Q: What does r²SCAN give for Ag1 Br3 H4 N1 in P$\bar{4}$m2?
A: The permittivity at 633 nm (ε1) is -0.52 and the permittivity at 633 nm (ε2) is 1.6.

Task: estimate the r²SCAN result for La2MgIr2 in C2/c.
Answer: permittivity at 633 nm (ε1) 2.9 and permittivity at 633 nm (ε2) 20

Task: estimate the r²SCAN result for Sc3Zr2Zn3 in Immm.
Answer: permittivity at 633 nm (ε1) 1.5 and permittivity at 633 nm (ε2) 21

Task: estimate the r2SCAN+rVV10 result for ordered Hg$_{0.5}$Cd$_{0.5}$Se in R3m.
Answer: permittivity at 633 nm (ε1) 8.1 and permittivity at 633 nm (ε2) 3.6

Task: estimate the r²SCAN result for LaTcRhSi2 in I-4m2.
Answer: permittivity at 633 nm (ε1) 8.0 and permittivity at 633 nm (ε2) 22

Q: What does r²SCAN give for La2 Pt1 Rh3 Si4 in P$\bar{4}$m2?
A: The permittivity at 633 nm (ε1) is -1.9 and the permittivity at 633 nm (ε2) is 13.

Task: estimate the r2SCAN+rVV10 result for SnAs in I4mm.
Answer: permittivity at 633 nm (ε1) 11 and permittivity at 633 nm (ε2) 29

Q: What does r²SCAN give for Bi2 Ni1 Pd1 in P$\bar{3}$m1?
A: The permittivity at 633 nm (ε1) is -9.0 and the permittivity at 633 nm (ε2) is 19.

Q: What does r²SCAN give for Cu6 Pt1 Rh1 in P4/mmm?
A: The permittivity at 633 nm (ε1) is -10 and the permittivity at 633 nm (ε2) is 19.

Q: What does r²SCAN give for Ge1 La1 Pt1 in Imm2?
A: The permittivity at 633 nm (ε1) is 7.4 and the permittivity at 633 nm (ε2) is 16.

Task: estimate the r²SCAN result for Al3 Au1 Ti2 in P6$_{3}$/mmc.
Answer: permittivity at 633 nm (ε1) 1.0 and permittivity at 633 nm (ε2) 21

Q: What does r²SCAN give for As1 Bi1 Hf1 Ti1 in P$\bar{6}$m2?
A: The permittivity at 633 nm (ε1) is 8.4 and the permittivity at 633 nm (ε2) is 18.

Task: estimate the r²SCAN result for Al1 Ir2 Sr1 Ta1 in I$\bar{4}$m2.
Answer: permittivity at 633 nm (ε1) 9.0 and permittivity at 633 nm (ε2) 17

Q: What does r²SCAN give for ordered Mg$_{0.5}$Zn$_{0.5}$Ga in Cmcm?
A: The permittivity at 633 nm (ε1) is -18 and the permittivity at 633 nm (ε2) is 42.

Q: What does r²SCAN give for S2 Se1 Ta1 in Pnma?
A: The permittivity at 633 nm (ε1) is 3.9 and the permittivity at 633 nm (ε2) is 5.0.

Q: What does r²SCAN give for ordered Ti$_{3}$Ga$_{0.5}$Al$_{0.5}$ in P$\bar{6}$m2?
A: The permittivity at 633 nm (ε1) is 5.1 and the permittivity at 633 nm (ε2) is 24.